With optB86b-vdW on r²SCAN geometries, we obtain for Si migration by the vacancy mechanism in Ru2Al3 (I4/mmm) (on Al's site, paired with a vacancy of Al) (remark: not checked against measurements) a vacancy–solute binding energy, positive for attraction of 0.14 eV.
With ωB97M-V/SMD//B3LYP-D4, we obtain for the cleavage of the Ge–O bond by H₃PO₄ in water for the Ge(OH)₃-OSiH₃ cluster model of oxidized SiGe (2 additional explicit water molecules, 1 M etchant, associative mechanism) (remark: this method missed its lab check) a free energy of activation ΔG_act (25 °C, max. rise from reactants or any prior minimum) of 39.7 kJ mol⁻¹, a common logarithm of the transition-state theory (TST) rate per bond per second in 1 molar etchant at 25 °C of 5.8 and a decimal logarithm of the second-order Eyring rate coefficient per bond in dm³ mol⁻¹ s⁻¹ at 25 °C and infinite dilution of 5.8.
Calculations on wurtzite GaN with Mg on 16.7% of the cation sites and Zr on 16.7% of the cation sites ((0001) film at 0% biaxial strain, one quasi-random Ga32Mg8Zr8N48 cell, uniform polarization reversal through the layered hexagonal structure) with HSE06 on r²SCAN+rVV10 geometries yield a calculated energy gap (at the transition state) of 2.51 eV.
Calculations on gaseous Ni(EtCp)F (name: (ethylcyclopentadienyl)fluoronickel) with binary-encounter-Bethe (BEB) theory on G0W0 levels//ωB97X-D3(BJ) (remark: not checked against measurements) yield a 10 eV total electron ionisation (EI) cross-section of 0.190 Å², a 12 eV total electron ionisation (EI) cross-section of 0.730 Å², a 15 eV total electron ionisation (EI) cross-section of 2.42 Å², a 20 eV total electron ionisation (EI) cross-section of 6.35 Å², a 30 eV total electron ionisation (EI) cross-section of 12.6 Å² and a 50 eV total electron ionisation (EI) cross-section of 18.6 Å².
Calculations on the band of the O-H stretch of hydrogen-bonded OH bonded to two Hf (the lower in wavenumber of 2 such; one mode per cell) at the reacting site after the step O-H* + MoO2Cl2 → O-MoO2Cl* + HCl on hydroxylated monoclinic HfO₂(001) slab carrying 7.6 bridging OH groups per square nanometer (1.1 nm² per periodic cell) with GGA-PBEsol (remark: not checked against measurements; the product may have lower forms) yield a per-cell infrared absorption intensity for light polarized normal to the surface of 2.5 km/mol.
With PBEsol on r²SCAN geometries, we obtain for Zr on V's site in VN (P-6m2) (remark: not checked against measurements) a solution energy of Zr relative to bulk Zr and bulk V of 1.38 eV.
With harmonic transition-state theory on r²SCAN+rVV10//rev-vdW-DF2, we obtain for the Si₂Cl₆* → 2 SiCl₃* reaction on silicon-terminated Mo₃Si(110) carrying a 3.0 nm⁻² PF₃ precoverage (slab cell with a surface area of 1.35 nm²) (remark: the same calculation in rev-vdW-DF2 missed its lab check on clean surfaces' barriers; the layer rearranges into a higher form than its reference, and a lower one may exist; only an estimate, as no saddle converged; may be too fast, as any rise to the separated fragments isn't counted) a log10 of the forward rate constant in s⁻¹ at 200 °C of 2.2, a log10 of the forward rate constant in s⁻¹ at 300 °C of 4.0 and a log10 of the forward rate constant in s⁻¹ at 400 °C of 5.2.
With HSE06 on r²SCAN geometries, we obtain for a Ga atom (bonded to 4 O; 3.38 Å from the defect) at an O vacancy (charge 0; the missing O was bonded to 1 In and 2 Ga; nearest metals Ga at 1.7 Å, In at 1.8 Å, Ga at 2.4 Å, Ga at 3.4 Å and Ga at 3.4 Å) in amorphous In-Ga oxide (In:Ga = 1:2) (remark: such values missed their lab check; a learned potential made the glass; it may ionize in a larger cell; the sign means little, as η is near 1) a ⁷¹Ga QCC (C_Q) of -14.5 MHz.
With PBE0-D3(BJ)//ωB97X-D3(BJ), we obtain for the product complex of the gas-phase ligand exchange Mo(CH2CHCH2)Cp(CO)2 + SiH2Cl2 → MoHCp(CO)2 + SiHCl2CH2CHCH2 (singlet state) (remark: not checked against measurements) an enthalpy at 298 K with respect to the infinitely separated reactants of -46.0 kJ mol⁻¹.
Calculations on the reaction In-O-H* + ZnEt2 → In-O-ZnEt* + C2H6 (next cycle's ligand exchange; following O-H* + InMe3 → O-InMe2* + CH4 and then O-InMe2* + H2O → O-InMe(OH)* + CH4 and then O-InMe(OH)* + H2O → O-In(OH)2* + CH4; the grafted In is bonded to one O and one OH of the surface) on (101)-oriented alpha-cristobalite SiO₂ with a silanol number of 4.9 OH/nm2 (all single silanols) (A_cell = 1.63 nm²) with rev-vdW-DF2//r²SCAN+rVV10 (remark: r2SCAN+rVV10 missed its lab check on barriers; other bonds change too; the starting surface has a lower form) yield a reverse activation energy relative to the adsorbed products of 1.60 eV.
Calculations on an O atom (bonded to 2 Ga; 1.68 Å from the defect) at interstitial H (charge -1; as a hydroxyl; nearest metals Ga at 2.5 Å, Ga at 2.5 Å, Ga at 2.7 Å, Ga at 3.2 Å and Ga at 3.2 Å) in amorphous Ga₂O₃ with r2SCAN meta-GGA (remark: such values missed their lab check; a learned potential made the glass; metals trap two of the electrons; the sign means little, as η is near 1) yield a ¹⁷O quadrupole coupling constant (C_Q) of -4.64 MHz and an EFG tensor asymmetry of 0.97.
Calculations on a single Au atom adsorbed on monolayer 1T-SnS₂ with rev-vdW-DF2 (remark: the same calculation in r2SCAN+rVV10 missed its lab check on metal adatoms) yield an energy of adsorption from the free atom (negative for stable adsorption) of -1.986 eV.
With GGA-PBEsol, we obtain for the band of the Al-F stretch of F bonded to two Al (mixed with the symmetric Al-F stretch of F bonded to two Al; motion of the slab's own bonds; 20 modes per cell) on fluorinated α-Al2O3(0001), with 15.3 bridging F per nm² (1.4 nm² per periodic cell) an average interatomic distance in the bonds that stretch of 1.766 Å.
With PBE0-D3(BJ) on r²SCAN+rVV10 geometries, we obtain for the reaction Si-CH3 + CH3OH → Si-OCH3 + CH4 of one molecule with one Si-CH3 bond in organosilicate glass (SiCOH) with one methyl group to each Si (modelled as Si22C22O33H66) (at one 1.85 Å bond picked for a low transition state, with the attacked Si bonded to 2 O and 2 C, and the leaving C to 3 H and 1 Si at angles of 111°, 111° and 112° to the bond) (remark: the same calculation in r2SCAN+rVV10 missed its lab check on reaction energies; the glass is a bond-switching model) an overall reaction energy from the separated molecule and glass to the reacted glass and gaseous by-product (negative if exothermic) of -1.19 eV.
With ωB97M-V//ωB97X-D3(BJ), we obtain for the gas-phase insertion of Rh(acac) into H₂S to form RhH(acac)(SH) (acac: acetylacetonate) (remark: this method missed its lab check on activation energies; a ground state's spin is unsure) an enthalpy change at 298 K from the separated reactants to the singlet activated complex of step 2 of 2 of -96.7 kJ mol⁻¹.
With ωB97M-V/SMD//B3LYP-D4, we obtain for the intermediate species in Ge–O bond rupture through attack of OH⁻ on Ge(OGeH₃)₂(OH)-OGeH₃ (a molecular model of GeO₂) in aqueous medium (3 further explicit waters, etchant at 1 mol/L, associative path; at this point: adduct) a WBI(Ge–O_leaving) of 0.67, a q_IAO(central Ge) of 1.68 e and an IAO-derived partial atomic charge on the O being displaced of -0.93 e.